| formula | symmetry | system | functional | remark | result |
|---|---|---|---|---|---|
| V | Im-3m | Sb substituting for V, 1 in 32 | optB88-vdW | doubtful: it includes the strain energy of another functional's geometry | substitution energy -0.38 eV |
| Ti<sub>4</sub>Co<sub>3</sub>Pd | R-3m, no. 166 | neutral Pd monovacancy, 32-atom host supercell, chemical potentials taken from the elemental phases | r2SCAN | doubtful | formation energy 1.72 eV |
| K<sub>4</sub>NaAt<sub>5</sub> | R-3m, no. 166 | neutral K monovacancy (site 2 of 2), 30-atom host supercell, chemical potentials taken from the elemental phases | r2SCAN | - | formation energy 4.24 eV |
| WTi2O6 | P-31m | (10-10) surface, 4.3 Å film | HSE06 | - | largest spin moment on one atom 0.494 μB |
| Sn<sub>2</sub>Ge<sub>3</sub>SeTe<sub>4</sub> | Imm2, no. 44 | (100) slab, film 8.4 angstroms in thickness | optPBE-vdW | doubtful: it includes the strain energy of another functional's geometry | surface energy 0.25 J/m² |
| ScZr<sub>2</sub>P | Cmcm, no. 63 | (010) slab, film 10.4 angstroms in thickness | r²SCAN+SOC | - | work function 3.81 eV |
| TiNb<sub>3</sub>C<sub>3</sub> | R3m, no. 160 | (11-20) slab, film 4.6 angstroms in thickness | PBEsol | - | density of states within about 0.2 eV of the Fermi level 0.755 states/eV per atom |
| Hf<sub>4</sub>NiAl | P4/mcc, no. 124 | (101) slab, film 4.1 angstroms in thickness | HSE06 | doubtful: it includes the strain energy of another functional's geometry | surface energy 1.88 J/m² |